Y on Ta's site in amorphous Ta50Si20N30, mean over sites / RPBE on r²SCAN geometries (remark: not checked against measurements; a learned potential made the glass; sites were chosen for an easy hop of the host's atom) / impurity–vacancy binding energy with a neighboring V_Ta (positive values mean attraction): 0.76 eV / migration energy for exchange with a neighbouring Ta vacancy: 0.65 eV / vacancy-hop activation energy relative to Ta self-diffusion (migration barrier difference minus binding energy): -1.72 eV
Be atom occupying an Ta site in amorphous Ta$_{40}$W$_{35}$Si$_{25}$, mean over sites / PBEsol on r²SCAN geometries (remark: not checked against measurements; a learned potential made the glass; only 2 sites gave a value; sites were chosen for an easy hop of the host's atom) / impurity–vacancy binding energy with a neighboring V_Ta (positive values mean attraction): -0.13 eV / migration energy for exchange with a neighbouring Ta vacancy: 0.24 eV / vacancy-hop activation energy relative to Ta self-diffusion (migration barrier difference minus binding energy): -0.51 eV
Si on Ta's site in amorphous Ir45Ta55, mean over sites / PBEsol on r²SCAN geometries (remark: not checked against measurements; a learned potential made the glass; only 2 sites gave a value; sites were chosen for an easy hop of the host's atom) / impurity–vacancy binding energy with a neighboring V_Ta (positive values mean attraction): -0.65 eV / migration energy for exchange with a neighbouring Ta vacancy: 0.50 eV